crystal, symmetry, theory, hole mass (harmonic mean over directions) [m_e]
LiLuS2, I41/amd, DFT (LDA), 0.487